We ran r2SCAN meta-GGA on ferroelectric caesium dihydrogen arsenate and found that its formation energy from the elements is -1.47 eV per atom.
When natrite (disodium carbonate) is calculated with HSE06+D3, the formation energy from the elements is -1.87 eV per atom. When it is measured, the formation enthalpy is -1130.7 kJ/mol (298.15 K).
When Bi$_{2}$Na$_{3}$Cs$_{3}$ (#166) is calculated with r2SCAN+rVV10, the formation energy from the elements is -0.48 eV per atom.
We ran r2SCAN meta-GGA on TiYGe (#129) and found that its formation energy from the elements is -0.81 eV per atom.
We ran r2SCAN meta-GGA on TlPdSr$_{2}$ (#225) and found that its formation energy from the elements is -0.41 eV per atom.
We ran r2SCAN meta-GGA on AlIrLi$_{2}$ (#216) and found that its formation energy from the elements is -0.50 eV per atom.
When Sn$_{2}$CaP$_{2}$ (#166) is calculated with r2SCAN meta-GGA, the formation energy from the elements is -0.59 eV per atom.
We ran r2SCAN+rVV10 on aluminium oxide hydroxide (#160) and found that its formation energy from the elements is -2.52 eV per atom. When AlO(OH) (boehmite, Cmcm) is measured, the formation enthalpy is -987.4 kJ/mol (298 K).
When Ca2BiVO6 (Cmcm) is calculated with r2SCAN meta-GGA, the formation energy from the elements is -2.65 eV per atom.
When sodium aluminum hexafluoride (#163) (spin-paired calculation) is calculated with r2SCAN+rVV10, the formation energy from the elements is -3.41 eV per atom. Experimentally, Na3AlF6 (monoclinic, P21/c) has a formation enthalpy of -3312.1 kJ/mol (298 K).
We ran DFT (PBE) on indium telluride chloride (#59) and found that its formation energy from the elements is -0.58 eV per atom.
When Ir$_{2}$LaGe$_{2}$ (#129) is calculated with r2SCAN meta-GGA, the formation energy from the elements is -0.86 eV per atom.
When PbRb$_{4}$Br$_{6}$ (#167) is calculated with r2SCAN+rVV10, the formation energy from the elements is -1.75 eV per atom.
We ran r2SCAN+rVV10 on InBiSe$_{2}$S (#160) and found that its formation energy from the elements is -0.54 eV per atom.
We ran r2SCAN meta-GGA on Mo$_{2}$VB$_{4}$ (#71) and found that its formation energy from the elements is -0.61 eV per atom.
When Al$_{2}$Te$_{5}$ (#12) is calculated with optB86b-vdW, the formation energy from the elements is -0.31 eV per atom.